DFT results

With G0W0@r2SCAN, with spin-orbit coupling where it matters, averaged at 300 K, over all directions, we obtain for La3CuSiS7 [P6_3] (start: r²SCAN, carriers: both) an average electron effective mass m_e* from G0W0 of 0.54 mₑ and a G₀W₀ mean hole effective mass m_h* of 2.96 mₑ. Calculations on the (01-12) surface of MoB3 [R-3m] with PBEsol yield a surface energy of 2.97 J/m2. Calculations on Li2Tl2SnTe4 [Fmm2] with r2SCAN+rVV10 yield a bulk modulus B_0 of 24 GPa. With r2SCAN, we obtain for the (112) surface of La2In3Sn3 [Pmmm] (remark: on (112), C nearest to La, O to In and La) a r2SCAN energy of CO2 fragments coadsorbed on neighboring sites of -0.16 eV. Calculations on LaMg4Ir [P-62m] with r2SCAN yield an average volume per atom of 22.9 Å^3/atom. With r2SCAN, we obtain for ScZr2Sb (201) [P4_2/mmc] a surface energy of 1.31 J/m2. Calculations on TiTa6Mo5 [Cmmm] with r2SCAN (remark: the magnetic order is undecided) yield a largest atomic magnetic moment of 0.33 μ_B, a saturation magnetization of 0.04 T, a modulus of the electron spin polarization P(E_F) of 1 % and a magnetic energy difference ΔE = E_other − E_FM (lowest-energy other order) of 2 meV per magnetic atom. Calculations on TiNb2C2 (10-1) [C2/c] with the study of adsorption in HSE06+D4 (starting from r2SCAN's structures) yield a H adsorption energy (HSE06+D4) of -1.07 eV, a Cl adsorption energy (HSE06+D4) of -2.84 eV and a difference in adsorption energies ΔE_ads(H) − ΔE_ads(Cl) from D4-corrected HSE06 of 1.77 eV. With r2SCAN, we obtain for Fe2Be [I4/mmm] a density of 6.45 g/cm³, a formation energy with respect to competing phases of 117 meV/atom, an atomization energy per atom of 4.38 eV atom⁻¹ and a density of states at the Fermi energy of 0.61 per eV per atom. Calculations on Ta3Ga2N [P4132] with PBEsol yield an average volume per atom of 14.0 Å^3/atom. With r2SCAN, we obtain for interstitial O in Zr5N2 [C2/c] a binding energy E_b of one inserted O atom of 5.60 eV, an excess volume of the cell with one added O atom over the pristine cell of -1.3 Å3 and a change in the cell's net magnetic moment due to a single oxygen interstitial of 0.00 μ_B. With HSE06, we obtain for CdV2O6 [C2/m] a computed minimum direct band gap of 4.29 eV, a density of 3.97 g/cm³ and a formation energy with respect to competing phases of -17 meV/atom. As measured, CdV2O6 (C2/m) has a density of 4280 kg/m³. Calculations on β-MgMoO4 [C2/m] with r2SCAN yield an elongation of the equilibrium morphology of 1.67, a flatness of the Wulff construction of 1.03, a surface area fraction of the dominant form on the equilibrium crystal shape of 74 %, a weighted surface energy of the Wulff shape of 0.37 J/m2, a nanoparticle formation energy (size 5 nm) of -2.459 eV atom⁻¹ and a sphericity of the Wulff shape of 0.786. Calculations on Nb48BeSi15 (011) [P1] with r2SCAN yield a surface energy of 2.51 J/m2. Calculations on Rb2Pd(IO3)6 [R-3] with r2SCAN yield a net magnetization of 0.00 μB per atom. With r2SCAN, we obtain for La4Pd3Sn [Pmm2] a net magnetization of 0.00 μB per atom.